Crystal, Symmetry, System, Method, Separation of the zirconium–nitrogen neighbours most extended by the load when sheared to 33.2% strain [Å], Separation of the zirconium–nitrogen neighbours most extended by the load when sheared to 35% strain [Å]
ZrN, Fm-3m, "in shear on (001) along [100], other stresses relaxed", r2SCAN, 2.601, 2.653